Calculated properties

intermetallic CsPtSn (space group P-43m) | r²SCAN | net magnetization 0.00 μ_B/atom
rubidium sodium beryllium fluoride RbNaBe2F6 (space group Immm) | r²SCAN | mass density 2.77 g/cm³ | cohesive energy per atom 4.80 eV atom⁻¹
CrS (space group I4/m) | r2SCAN+rVV10 | site magnetic moment (max.) 3.04 μ_B | J_s 0.00 T | energy of the lowest non-ferromagnetic order relative to the ferromagnetic state -230 meV per magnetic atom; vs experiment: CrS (monoclinic, C2/c): ordered moment 3.4 μB (for Cr, neutron diffraction)
IrGa3 (space group Pnma) | r²SCAN | net magnetization 0.00 μ_B/atom
ThUCP (space group P4/nmm) | r²SCAN | site magnetic moment (max.) 1.77 μ_B | J_s 0.00 T | Fermi-level spin polarization magnitude 0.0 % | energy of the lowest non-ferromagnetic order relative to the ferromagnetic state -7 meV per magnetic atom
CaVHO2 (space group I4/mcm) | r2SCAN fit to orders, mean field | Néel temperature in the mean-field approximation from a fit to the energies of magnetic configurations 733 K
intermetallic VMn2Ru4Sn (space group P4/mmm) | r²SCAN | incompressibility 217 GPa
Li4GdLuIn2 (space group P4/mmm) | r²SCAN | heat of formation -0.33 eV atom⁻¹